Relaxed structures from a DFT study of Si on C's site at the C core of the basal 30° Shockley partial in SiC (P63mc)

They can include metastable forms and reference structures, such as a clean host or a free molecule. Learned potentials proposed many of the starting structures, and made any amorphous part.

The defect in the dipole's cell (C447Si449), relaxed in r2SCAN:
896
Lattice="19.1785 -20.1684 -0.681 18.2296 20.1684 0.7312 0 0 12.3107" pbc="T T T"
Si 20.822 -2.2 0.136
C 15.41 -0.34 0.087
Si 11.878 0.264 0.059
C 17.265 -17.957 0.189
Si 20.823 -17.331 0.189
C 20.878 -15.44 0.244
C 20.899 -5.353 0.243
Si 19.109 -4.731 0.232
C 19.057 -2.836 0.163
C 24.434 -2.799 0.186
Si 15.501 -2.23 0.195
Si 26.21 -2.136 0.197
C 15.549 -15.435 0.285
Si 19.106 -14.808 0.257
C 19.136 -12.913 0.289
C 24.49 -12.917 0.308
Si 15.583 -12.29 0.326
Si 20.92 -12.288 0.289
C 15.592 -10.407 0.327
C 20.93 -10.397 0.301
Si 17.369 -9.775 0.303
Si 22.712 -9.759 0.32
C 17.365 -7.884 0.286
C 22.706 -7.859 0.316
Si 15.586 -7.269 0.302
Si 20.919 -7.244 0.284
C 15.569 -5.386 0.276
Si 13.79 -4.775 0.312
Si 24.474 -4.695 0.278
C 13.758 -2.892 0.272
C 13.804 -12.906 0.366
Si 26.278 -12.292 0.35
C 10.257 -10.395 0.43
C 26.283 -10.392 0.377
Si 12.036 -9.779 0.379
Si 28.068 -9.762 0.446
C 12.033 -7.898 0.361
Si 10.253 -7.291 0.422
Si 26.284 -7.208 0.39
C 10.249 -5.419 0.429
C 26.281 -5.297 0.357
Si 10.251 -2.315 0.353
C 28.066 -7.851 0.474
Si 8.479 -4.787 0.501
Si 29.895 -4.696 0.542
C 8.487 -2.906 0.54
C 31.673 -5.347 0.595
C 29.94 -2.8 0.602
Si 8.646 0.256 0.587
C 3.218 -2.844 0.665
Si 4.996 -2.221 0.65
Si 31.753 -2.191 0.688
C 5.069 -0.326 0.746
C 31.879 -0.296 0.835
Si 3.319 0.314 0.773
Si 35.418 0.321 0.835
Si 30.142 0.344 0.909
C 8.744 2.141 0.915
C 3.41 2.205 0.864
Si 6.981 2.805 0.895
C 30.202 2.242 1.025
Si 33.736 2.845 0.96
C 7.063 4.703 0.982
Si 5.283 5.35 0.954
Si 28.481 2.971 1.143
Si 10.688 5.313 1.104
Si 32.015 5.373 1.07
C 10.688 7.225 1.115
Si 12.645 2.876 1.153
C 12.516 4.749 1.218
C 28.49 4.826 1.164
Si 26.711 5.419 1.242
C 26.709 7.296 1.234
Si 12.475 7.862 1.199
Si 28.488 7.901 1.175
C 12.465 9.761 1.212
Si 24.927 10.397 1.23
C 24.928 12.277 1.226
Si 12.473 12.927 1.246
C 25.002 2.252 1.317
C 23.185 4.753 1.324
Si 16.082 5.353 1.324
Si 21.408 5.373 1.344
C 16.054 7.25 1.281
C 21.386 7.265 1.31
Si 17.83 7.879 1.304
Si 23.155 7.896 1.286
C 17.82 9.768 1.292
C 23.15 9.775 1.268
Si 14.25 10.396 1.26
Si 19.599 10.4 1.293
C 14.254 12.296 1.281
C 19.605 12.294 1.3
Si 17.829 12.918 1.308
Si 23.159 12.908 1.272
C 17.853 14.807 1.339
C 23.173 14.791 1.302
Si 16.081 15.44 1.338
Si 21.41 15.432 1.337
Si 25.076 0.353 1.438
C 14.409 2.189 1.381
C 19.716 2.215 1.43
Si 17.929 2.836 1.426
Si 23.228 2.865 1.373
C 17.87 4.727 1.358
C 16.131 17.335 1.398
Si 17.921 17.965 1.416
C 23.346 -0.297 1.528
Si 19.813 0.32 1.538
C 17.999 19.86 1.493
C 18.065 -0.323 1.579
Si 14.467 0.287 1.597
C 19.923 -17.958 1.716
Si 18.16 -17.328 1.736
C 16.399 -2.851 1.738
C 21.733 -2.822 1.697
Si 18.155 -2.212 1.69
Si 23.504 -2.181 1.69
C 12.701 -0.417 1.686
C 18.21 -15.439 1.791
Si 16.442 -14.806 1.823
Si 21.781 -14.811 1.793
C 21.811 -12.913 1.826
Si 18.248 -12.291 1.834
Si 23.598 -12.287 1.847
C 18.259 -10.403 1.84
Si 20.038 -9.768 1.837
C 20.032 -7.872 1.825
Si 18.25 -7.255 1.818
C 18.229 -5.367 1.783
C 23.583 -5.333 1.819
Si 16.445 -4.745 1.797
Si 21.784 -4.717 1.776
C 27.208 -2.72 1.816
Si 12.848 -2.278 1.801
C 16.468 -12.914 1.855
Si 12.923 -12.278 1.915
C 12.928 -10.402 1.909
C 23.606 -10.391 1.866
Si 14.703 -9.776 1.869
Si 25.39 -9.754 1.91
C 14.696 -7.887 1.85
C 25.387 -7.843 1.918
Si 12.914 -7.275 1.888
Si 23.597 -7.228 1.86
C 12.897 -5.39 1.872
Si 27.192 -4.652 1.903
Si 9.364 -9.779 1.978
C 9.362 -7.904 1.966
Si 7.588 -7.282 2.024
Si 28.965 -7.22 2.032
C 7.596 -5.408 2.046
C 28.976 -5.315 2.049
Si 11.114 -4.77 1.952
C 11.069 -2.843 1.966
Si 5.838 -4.751 2.107
Si 7.664 -2.262 2.121
Si 29.052 -2.158 2.143
Si 32.582 -4.72 2.158
C 5.874 -2.856 2.164
C 32.632 -2.823 2.226
Si 2.346 -2.208 2.215
C 7.827 -0.366 2.199
Si 34.431 -2.2 2.265
C 2.415 -0.312 2.291
Si 0.662 0.32 2.313
Si 6.019 0.29 2.276
Si 27.637 0.55 2.348
C 34.519 -0.305 2.363
Si 32.761 0.33 2.4
C 6.099 2.181 2.43
Si 4.322 2.824 2.421
C 29.275 -0.293 2.454
C 32.843 2.219 2.494
Si 9.499 2.819 2.54
C 4.38 4.719 2.481
Si 7.96 5.355 2.549
Si 31.091 2.86 2.566
C 9.733 4.711 2.604
C 31.124 4.749 2.615
C 7.987 7.253 2.578
Si 9.786 7.858 2.646
C 27.621 2.368 2.706
Si 29.369 5.417 2.695
C 29.376 7.293 2.705
C 9.785 9.762 2.675
Si 11.569 10.398 2.743
Si 25.854 2.918 2.826
C 25.829 4.79 2.799
Si 13.402 5.34 2.798
Si 24.056 5.396 2.846
C 13.377 7.241 2.757
C 18.723 7.256 2.85
C 24.044 7.281 2.822
Si 15.157 7.872 2.809
Si 20.496 7.885 2.847
Si 25.818 7.902 2.779
C 15.146 9.764 2.805
C 20.487 9.771 2.83
C 25.815 9.775 2.761
Si 16.927 10.398 2.829
Si 22.263 10.402 2.811
C 11.569 12.305 2.77
C 16.933 12.294 2.842
C 22.268 12.29 2.813
Si 15.154 12.919 2.83
Si 20.496 12.916 2.84
Si 11.543 2.11 2.862
C 22.362 2.23 2.932
Si 15.249 2.823 2.947
C 15.194 4.714 2.866
C 20.531 4.736 2.894
Si 18.749 5.362 2.89
C 15.179 14.81 2.861
C 20.517 14.802 2.871
Si 18.749 15.437 2.887
C 18.794 17.331 2.944
C 26.057 -0.247 2.991
Si 22.45 0.335 3.048
C 17.048 2.205 2.976
Si 20.584 2.848 2.954
C 15.409 -0.336 3.14
C 20.704 -0.312 3.095
Si 17.156 0.309 3.094
C 19.054 -2.835 3.243
Si 20.818 -2.199 3.216
C 17.265 -17.957 3.266
Si 20.825 -17.332 3.267
C 20.879 -15.441 3.323
Si 19.106 -14.809 3.335
C 20.898 -5.354 3.323
Si 19.107 -4.73 3.311
C 13.751 -2.888 3.344
C 24.451 -2.786 3.262
Si 15.496 -2.229 3.266
Si 26.238 -2.117 3.28
C 15.549 -15.435 3.362
C 13.805 -12.906 3.443
C 19.136 -12.914 3.367
C 24.49 -12.917 3.388
Si 15.583 -12.291 3.402
Si 20.92 -12.288 3.367
Si 26.279 -12.294 3.435
C 15.593 -10.407 3.401
C 20.93 -10.397 3.379
Si 17.369 -9.775 3.38
Si 22.711 -9.761 3.4
C 12.034 -7.9 3.438
C 17.365 -7.883 3.362
C 22.705 -7.86 3.395
Si 15.586 -7.268 3.38
Si 20.919 -7.244 3.362
C 15.569 -5.385 3.351
C 26.283 -5.297 3.434
Si 13.789 -4.775 3.391
Si 24.48 -4.688 3.355
Si 11.82 -0.001 3.364
C 10.256 -10.393 3.508
C 26.283 -10.394 3.461
Si 12.037 -9.78 3.455
Si 28.069 -9.762 3.525
Si 10.253 -7.296 3.491
Si 26.285 -7.208 3.467
C 10.247 -5.426 3.501
C 28.066 -7.851 3.552
Si 8.469 -4.808 3.589
Si 29.894 -4.698 3.624
C 8.457 -2.942 3.65
Si 10.211 -2.366 3.626
C 31.673 -5.348 3.673
C 3.219 -2.843 3.737
C 29.936 -2.802 3.692
Si 4.998 -2.222 3.721
Si 31.748 -2.186 3.773
C 5.078 -0.326 3.791
Si 3.323 0.313 3.832
Si 8.596 0.254 3.847
C 31.859 -0.293 3.931
Si 35.42 0.322 3.913
C 3.414 2.204 3.943
Si 30.102 0.352 4.004
Si 6.981 2.805 4.03
Si 33.736 2.845 4.037
Si 5.282 5.35 4.039
C 8.733 2.141 4.09
C 30.204 2.24 4.109
C 7.062 4.703 4.067
Si 32.016 5.373 4.147
C 10.184 -0.583 4.226
Si 28.475 2.927 4.229
C 28.486 4.802 4.246
Si 10.695 5.302 4.189
C 10.689 7.218 4.193
Si 26.713 5.414 4.32
C 26.71 7.293 4.311
Si 12.474 7.86 4.281
Si 28.487 7.904 4.253
C 12.465 9.76 4.291
C 23.151 9.776 4.345
Si 14.25 10.395 4.338
Si 24.927 10.397 4.307
C 24.929 12.279 4.303
Si 12.472 12.927 4.324
Si 23.159 12.908 4.347
C 25.002 2.261 4.39
Si 23.229 2.866 4.448
C 12.525 4.743 4.359
C 17.869 4.726 4.437
C 23.185 4.754 4.4
Si 16.081 5.351 4.407
Si 21.408 5.374 4.42
C 16.054 7.249 4.361
C 21.386 7.265 4.387
Si 17.83 7.878 4.382
Si 23.155 7.896 4.363
C 17.82 9.768 4.37
Si 19.599 10.4 4.371
C 14.254 12.295 4.358
C 19.605 12.294 4.378
Si 17.829 12.918 4.386
C 17.853 14.807 4.417
C 23.174 14.791 4.375
Si 16.082 15.44 4.415
Si 21.41 15.432 4.413
Si 25.116 0.37 4.498
C 14.413 2.186 4.528
C 19.712 2.215 4.508
Si 17.925 2.835 4.507
C 16.132 17.335 4.476
Si 17.921 17.965 4.493
C 23.367 -0.289 4.588
Si 19.803 0.319 4.617
Si 12.642 2.862 4.598
C 18 19.86 4.572
C 18.048 -0.322 4.66
Si 14.548 0.283 4.682
C 19.925 -17.96 4.794
Si 18.161 -17.33 4.814
C 16.388 -2.847 4.818
C 21.737 -2.82 4.772
Si 18.148 -2.211 4.769
Si 23.509 -2.174 4.762
C 12.879 -0.439 4.817
C 18.21 -15.44 4.869
Si 16.442 -14.806 4.901
Si 21.779 -14.809 4.873
C 16.468 -12.914 4.933
C 21.811 -12.912 4.904
Si 18.248 -12.291 4.912
Si 23.599 -12.29 4.927
C 18.258 -10.403 4.918
C 23.607 -10.393 4.945
Si 14.708 -9.782 4.947
Si 20.037 -9.768 4.915
C 14.708 -7.901 4.928
C 20.03 -7.872 4.903
Si 18.248 -7.255 4.896
Si 23.598 -7.228 4.936
C 18.225 -5.367 4.862
C 23.584 -5.333 4.893
Si 16.44 -4.743 4.876
Si 21.786 -4.716 4.853
C 27.199 -2.73 4.897
Si 12.892 -2.313 4.916
Si 12.923 -12.278 4.993
C 12.929 -10.401 4.987
Si 25.391 -9.754 4.99
C 9.365 -7.897 5.046
C 25.387 -7.843 4.996
Si 12.933 -7.297 4.967
C 12.933 -5.432 4.954
Si 11.156 -4.859 5.031
Si 27.189 -4.656 4.981
C 11.173 -3.035 5.045
Si 9.366 -9.776 5.057
Si 7.588 -7.285 5.107
Si 28.965 -7.222 5.11
C 7.588 -5.414 5.133
C 28.974 -5.319 5.128
Si 5.828 -4.759 5.187
Si 32.583 -4.721 5.235
C 5.84 -2.872 5.246
Si 7.6 -2.258 5.205
Si 29.023 -2.147 5.222
C 32.637 -2.826 5.302
Si 2.353 -2.209 5.293
Si 34.433 -2.2 5.341
C 7.609 -0.362 5.301
C 2.433 -0.313 5.367
C 34.525 -0.306 5.438
Si 0.67 0.318 5.391
Si 5.921 0.301 5.369
C 29.162 -0.262 5.515
Si 32.772 0.331 5.469
C 6.066 2.188 5.529
Si 4.31 2.833 5.51
C 32.846 2.22 5.571
Si 31.095 2.863 5.64
C 4.375 4.723 5.562
Si 7.995 5.312 5.626
Si 9.8 2.74 5.67
C 9.795 4.652 5.691
C 31.125 4.75 5.692
C 8.005 7.225 5.655
Si 9.791 7.853 5.724
C 27.593 2.372 5.779
Si 29.371 5.419 5.764
C 13.383 7.257 5.846
C 29.377 7.294 5.78
C 9.786 9.76 5.753
C 25.816 9.777 5.839
Si 11.569 10.398 5.82
C 11.569 12.305 5.848
C 10.245 -0.541 5.926
Si 25.84 2.928 5.9
C 25.823 4.797 5.878
Si 13.409 5.365 5.895
Si 24.053 5.4 5.923
C 18.725 7.257 5.927
C 24.043 7.284 5.9
Si 15.161 7.878 5.89
Si 20.497 7.886 5.924
Si 25.818 7.902 5.856
C 15.148 9.769 5.883
C 20.488 9.772 5.908
Si 16.929 10.4 5.906
Si 22.264 10.403 5.889
C 16.934 12.295 5.92
C 22.27 12.292 5.891
Si 15.154 12.918 5.907
Si 20.497 12.916 5.917
C 15.18 14.81 5.938
C 20.519 14.803 5.948
C 25.95 -0.285 6.047
C 11.647 2.144 6.021
C 22.367 2.23 6.008
Si 20.587 2.847 6.031
C 15.2 4.72 5.954
C 20.533 4.736 5.971
Si 18.752 5.362 5.967
Si 18.751 15.438 5.965
C 18.797 17.332 6.022
Si 22.463 0.335 6.115
Si 27.591 0.554 6.142
C 17.062 2.206 6.069
Si 15.274 2.826 6.052
C 20.713 -0.312 6.168
Si 11.874 0.248 6.232
Si 17.158 0.309 6.196
C 17.264 -17.957 6.344
Si 20.822 -17.332 6.348
C 19.057 -2.836 6.318
C 24.434 -2.799 6.341
Si 20.822 -2.2 6.291
C 15.409 -0.337 6.257
C 15.548 -15.436 6.44
C 20.878 -15.441 6.401
Si 19.106 -14.809 6.413
C 19.137 -12.914 6.445
Si 20.921 -12.289 6.445
C 17.365 -7.883 6.442
Si 20.919 -7.244 6.439
C 15.569 -5.386 6.433
C 20.899 -5.354 6.399
Si 19.108 -4.731 6.387
Si 24.475 -4.695 6.433
Si 15.501 -2.228 6.361
Si 26.21 -2.136 6.352
C 13.804 -12.906 6.521
C 24.498 -12.925 6.465
Si 15.583 -12.291 6.481
C 15.592 -10.407 6.482
C 20.93 -10.397 6.457
C 26.286 -10.401 6.536
Si 12.037 -9.78 6.535
Si 17.369 -9.775 6.458
Si 22.711 -9.76 6.477
C 12.034 -7.9 6.517
C 22.706 -7.86 6.472
Si 15.586 -7.269 6.458
Si 26.284 -7.208 6.546
C 26.282 -5.297 6.513
Si 13.789 -4.776 6.481
C 13.758 -2.891 6.458
Si 10.254 -2.337 6.517
C 10.257 -10.395 6.586
Si 28.069 -9.764 6.602
C 28.066 -7.852 6.63
Si 10.253 -7.295 6.581
C 10.249 -5.425 6.589
Si 8.479 -4.793 6.657
Si 29.895 -4.696 6.697
C 8.486 -2.915 6.698
C 31.673 -5.347 6.75
C 3.217 -2.845 6.821
C 29.94 -2.8 6.758
Si 4.995 -2.223 6.808
Si 31.753 -2.19 6.843
Si 8.663 0.239 6.752
C 5.066 -0.329 6.904
Si 3.317 0.312 6.93
C 31.879 -0.296 6.99
Si 35.417 0.321 6.99
C 3.408 2.202 7.027
Si 30.142 0.344 7.065
C 8.842 2.111 7.128
Si 7.041 2.786 7.083
Si 33.735 2.845 7.115
C 7.085 4.685 7.142
Si 5.296 5.339 7.113
C 30.202 2.242 7.18
Si 32.015 5.373 7.225
Si 7.109 7.863 7.19
Si 28.48 2.971 7.298
C 28.49 4.826 7.319
Si 10.702 5.3 7.269
C 10.692 7.217 7.272
Si 28.487 7.901 7.33
C 12.505 4.692 7.414
Si 26.711 5.419 7.397
C 16.059 7.253 7.439
C 26.708 7.296 7.389
Si 12.474 7.868 7.361
Si 23.156 7.896 7.441
C 12.463 9.765 7.37
C 17.821 9.769 7.448
C 23.15 9.776 7.423
Si 14.25 10.397 7.416
Si 19.599 10.401 7.448
Si 24.927 10.396 7.386
C 14.254 12.296 7.436
C 24.928 12.277 7.384
Si 12.472 12.928 7.401
Si 23.159 12.907 7.428
C 25.003 2.252 7.471
Si 12.532 2.788 7.536
Si 23.23 2.865 7.528
C 17.876 4.729 7.516
C 23.186 4.753 7.478
Si 16.089 5.357 7.485
Si 21.409 5.373 7.498
C 21.387 7.265 7.465
Si 17.834 7.881 7.46
C 19.605 12.294 7.456
Si 17.829 12.918 7.463
C 17.853 14.807 7.494
C 23.173 14.79 7.459
Si 16.081 15.44 7.493
Si 21.41 15.431 7.493
Si 25.077 0.353 7.593
C 14.354 2.189 7.586
C 19.721 2.215 7.587
Si 17.938 2.838 7.588
C 16.131 17.335 7.554
Si 17.92 17.964 7.571
C 17.998 19.859 7.648
C 18.07 -0.325 7.737
C 23.347 -0.297 7.683
Si 19.816 0.32 7.694
Si 18.158 -2.213 7.847
Si 23.505 -2.181 7.845
Si 14.462 0.294 7.767
C 19.919 -17.959 7.871
Si 18.158 -17.329 7.891
C 18.209 -15.44 7.946
Si 21.785 -14.814 7.948
C 18.23 -5.368 7.939
Si 21.785 -4.718 7.931
C 16.404 -2.853 7.896
C 21.734 -2.823 7.852
C 12.673 -0.363 7.871
Si 16.441 -14.806 7.978
C 16.468 -12.914 8.01
C 21.815 -12.915 7.981
Si 18.248 -12.291 7.989
Si 23.602 -12.292 8.001
C 18.259 -10.403 7.996
C 23.608 -10.394 8.021
Si 14.703 -9.776 8.025
Si 20.037 -9.768 7.993
C 14.696 -7.887 8.006
C 20.032 -7.872 7.98
Si 12.914 -7.276 8.045
Si 18.25 -7.255 7.974
Si 23.598 -7.229 8.015
C 12.896 -5.392 8.033
C 23.584 -5.333 7.974
Si 16.447 -4.745 7.954
C 27.208 -2.719 7.971
Si 12.836 -2.246 7.979
Si 12.923 -12.279 8.071
C 12.928 -10.402 8.065
Si 9.364 -9.779 8.135
Si 25.392 -9.757 8.065
C 9.362 -7.904 8.124
C 25.387 -7.845 8.073
Si 11.117 -4.769 8.111
Si 27.192 -4.652 8.058
C 11.073 -2.845 8.125
Si 7.589 -7.28 8.183
Si 28.965 -7.219 8.187
C 7.597 -5.404 8.207
C 28.976 -5.314 8.205
Si 5.838 -4.752 8.263
Si 32.582 -4.72 8.313
C 5.875 -2.858 8.321
Si 7.664 -2.262 8.277
Si 29.052 -2.158 8.298
C 32.632 -2.823 8.381
Si 2.345 -2.209 8.37
Si 34.431 -2.2 8.42
C 7.821 -0.37 8.354
C 2.412 -0.314 8.446
Si 6.019 0.286 8.43
C 34.519 -0.305 8.519
Si 0.66 0.319 8.468
Si 27.637 0.55 8.503
C 29.275 -0.293 8.609
Si 32.761 0.33 8.556
C 6.115 2.174 8.589
C 32.842 2.219 8.65
Si 4.332 2.82 8.577
C 4.387 4.714 8.636
Si 31.091 2.86 8.721
Si 7.998 5.311 8.705
C 8.006 7.224 8.734
Si 9.779 2.726 8.758
C 9.791 4.647 8.769
C 31.123 4.749 8.77
Si 9.792 7.854 8.801
C 9.786 9.76 8.83
C 27.622 2.368 8.861
Si 13.403 5.341 8.949
Si 29.369 5.417 8.851
C 13.38 7.242 8.911
C 29.376 7.293 8.861
Si 25.818 7.901 8.935
C 25.816 9.774 8.917
Si 11.567 10.402 8.898
C 11.568 12.308 8.925
C 11.608 2.134 9.046
Si 25.854 2.917 8.981
C 15.2 4.719 9.021
C 20.535 4.737 9.049
C 25.829 4.79 8.955
Si 18.755 5.365 9.045
Si 24.057 5.396 9.001
C 18.727 7.259 9.005
C 24.044 7.281 8.978
Si 15.159 7.874 8.964
Si 20.498 7.886 9.002
C 15.146 9.766 8.961
C 20.488 9.772 8.986
Si 16.928 10.399 8.984
Si 22.264 10.403 8.967
C 16.933 12.295 8.997
C 22.268 12.29 8.969
Si 15.154 12.92 8.985
Si 20.496 12.916 8.996
C 15.179 14.811 9.016
C 20.516 14.802 9.026
Si 18.749 15.437 9.043
C 26.057 -0.247 9.146
C 17.053 2.206 9.132
C 22.367 2.229 9.086
Si 15.255 2.826 9.106
Si 20.591 2.848 9.109
C 18.793 17.33 9.1
Si 17.16 0.308 9.249
Si 22.453 0.335 9.203
C 15.414 -0.34 9.295
C 20.708 -0.313 9.25
C 17.264 -17.957 9.421
Si 20.822 -17.332 9.418
C 19.058 -2.837 9.398
C 24.451 -2.786 9.417
Si 15.5 -2.229 9.421
Si 20.821 -2.2 9.371
Si 26.238 -2.117 9.436
C 15.549 -15.435 9.517
C 20.879 -15.441 9.476
Si 19.106 -14.809 9.489
C 19.137 -12.914 9.522
C 24.495 -12.92 9.542
Si 20.92 -12.288 9.521
C 20.93 -10.397 9.533
Si 17.369 -9.774 9.535
C 17.364 -7.882 9.518
C 22.706 -7.861 9.549
Si 15.584 -7.267 9.535
Si 20.919 -7.244 9.517
C 15.567 -5.382 9.507
C 20.899 -5.354 9.478
Si 13.787 -4.767 9.548
Si 19.109 -4.731 9.466
Si 24.481 -4.688 9.51
C 13.75 -2.876 9.5
Si 11.799 0.253 9.465
C 13.805 -12.906 9.599
Si 15.583 -12.29 9.557
C 15.592 -10.407 9.557
C 26.285 -10.399 9.612
Si 12.036 -9.78 9.611
Si 22.711 -9.761 9.553
C 12.032 -7.9 9.594
Si 10.253 -7.292 9.648
Si 26.285 -7.208 9.621
C 26.284 -5.297 9.588
C 10.256 -10.394 9.664
Si 28.069 -9.763 9.679
C 28.066 -7.851 9.706
C 10.248 -5.421 9.657
Si 8.477 -4.793 9.745
C 31.673 -5.347 9.829
Si 29.894 -4.697 9.78
C 8.476 -2.918 9.807
C 29.936 -2.801 9.848
Si 10.232 -2.318 9.767
C 3.218 -2.844 9.892
Si 4.996 -2.222 9.875
Si 31.748 -2.186 9.928
C 5.074 -0.327 9.943
Si 3.32 0.312 9.985
Si 8.591 0.263 9.995
C 31.859 -0.293 10.087
Si 35.419 0.321 10.069
C 3.409 2.203 10.091
Si 30.102 0.352 10.16
C 8.803 2.141 10.221
Si 7.023 2.805 10.163
Si 33.735 2.846 10.192
C 7.075 4.698 10.221
Si 5.291 5.346 10.191
C 10.219 -0.503 10.324
C 30.204 2.24 10.264
Si 10.701 5.304 10.339
Si 32.016 5.373 10.302
C 10.692 7.219 10.348
Si 7.107 7.865 10.267
Si 28.475 2.927 10.385
C 28.486 4.801 10.401
Si 12.475 7.868 10.429
Si 28.487 7.903 10.408
C 12.464 9.765 10.444
C 25.003 2.261 10.546
Si 12.543 2.8 10.541
C 12.509 4.698 10.472
Si 26.713 5.414 10.476
C 16.059 7.252 10.514
C 21.387 7.266 10.543
C 26.709 7.293 10.467
Si 17.833 7.88 10.536
Si 23.156 7.897 10.519
C 17.821 9.769 10.525
C 23.151 9.776 10.5
Si 14.25 10.397 10.493
Si 19.599 10.401 10.526
Si 24.927 10.398 10.463
C 14.254 12.297 10.514
C 19.605 12.294 10.534
C 24.929 12.28 10.459
Si 12.472 12.928 10.479
Si 17.829 12.918 10.541
Si 23.159 12.908 10.503
C 23.174 14.791 10.531
C 14.37 2.191 10.644
Si 23.23 2.866 10.604
C 17.875 4.727 10.59
C 23.186 4.754 10.556
Si 16.089 5.355 10.556
Si 21.409 5.374 10.576
C 17.853 14.807 10.572
Si 16.082 15.44 10.571
Si 21.41 15.431 10.568
C 16.132 17.335 10.631
Si 17.921 17.964 10.649
C 23.368 -0.289 10.744
Si 25.117 0.37 10.654
C 19.721 2.215 10.66
Si 17.938 2.836 10.655
C 17.999 19.859 10.727
C 18.053 -0.324 10.812
Si 14.545 0.293 10.823
Si 19.807 0.319 10.771
C 19.925 -17.959 10.947
C 21.738 -2.82 10.927
Si 18.151 -2.213 10.922
Si 23.509 -2.173 10.918
C 12.856 -0.374 10.919
Si 18.16 -17.33 10.968
C 18.21 -15.44 11.024
Si 21.778 -14.808 11.025
C 18.227 -5.367 11.016
C 23.584 -5.333 11.049
Si 16.442 -4.744 11.03
Si 21.787 -4.716 11.008
C 16.393 -2.85 10.97
Si 12.882 -2.27 11.047
Si 16.442 -14.806 11.056
C 16.468 -12.914 11.088
C 21.81 -12.911 11.058
Si 12.923 -12.277 11.148
Si 18.248 -12.291 11.066
Si 23.598 -12.288 11.078
C 12.929 -10.401 11.142
C 18.258 -10.403 11.073
C 23.607 -10.392 11.098
Si 14.707 -9.781 11.102
Si 20.037 -9.768 11.07
Si 25.39 -9.753 11.141
C 14.706 -7.899 11.083
C 20.031 -7.872 11.058
C 25.388 -7.842 11.149
Si 12.93 -7.294 11.12
Si 18.248 -7.255 11.051
Si 23.598 -7.228 11.091
C 12.928 -5.429 11.104
Si 27.189 -4.656 11.136
C 27.199 -2.73 11.052
Si 9.366 -9.774 11.212
C 9.364 -7.895 11.201
Si 11.155 -4.84 11.183
C 11.17 -3.008 11.191
Si 7.588 -7.28 11.261
Si 28.965 -7.221 11.265
C 7.59 -5.407 11.285
C 28.974 -5.319 11.283
Si 5.828 -4.757 11.341
Si 32.583 -4.721 11.39
C 5.842 -2.87 11.399
Si 7.6 -2.251 11.357
Si 2.352 -2.208 11.448
Si 29.023 -2.147 11.377
C 7.606 -0.356 11.448
C 32.637 -2.826 11.457
Si 34.433 -2.2 11.497
C 2.433 -0.313 11.522
Si 0.67 0.318 11.546
Si 5.917 0.304 11.516
C 34.525 -0.306 11.594
Si 32.772 0.331 11.625
Si 4.306 2.836 11.648
C 29.162 -0.262 11.67
C 6.062 2.193 11.651
C 32.846 2.22 11.727
C 4.373 4.725 11.711
Si 9.785 2.75 11.815
Si 31.095 2.863 11.795
C 9.791 4.662 11.843
C 31.125 4.75 11.847
Si 7.992 5.319 11.782
C 8.003 7.231 11.812
C 27.593 2.372 11.934
Si 29.371 5.419 11.92
C 29.377 7.294 11.935
Si 9.79 7.858 11.878
C 9.785 9.762 11.907
C 11.64 2.156 12.036
C 25.823 4.797 12.034
Si 13.41 5.367 12.007
C 13.383 7.257 11.978
Si 15.161 7.878 12.039
Si 25.819 7.902 12.011
C 15.148 9.769 12.038
C 25.817 9.777 11.994
Si 11.569 10.399 11.975
Si 22.264 10.403 12.044
C 11.569 12.306 12.003
C 22.269 12.292 12.046
C 10.242 -0.503 12.069
Si 25.84 2.928 12.056
C 15.201 4.72 12.094
C 20.534 4.736 12.127
Si 18.752 5.362 12.122
Si 24.053 5.4 12.08
C 18.724 7.257 12.083
C 24.043 7.284 12.056
Si 20.497 7.886 12.08
C 20.488 9.772 12.064
Si 16.929 10.4 12.061
C 16.934 12.295 12.075
Si 15.154 12.919 12.063
Si 20.497 12.916 12.073
C 15.18 14.81 12.094
C 20.518 14.803 12.104
Si 18.75 15.438 12.12
C 25.95 -0.285 12.203
C 17.069 2.204 12.2
C 22.367 2.23 12.164
Si 15.283 2.824 12.162
Si 20.587 2.847 12.186
C 18.797 17.332 12.177
C 20.713 -0.312 12.324
Si 17.158 0.308 12.341
Si 22.463 0.335 12.271
Si 27.591 0.554 12.297
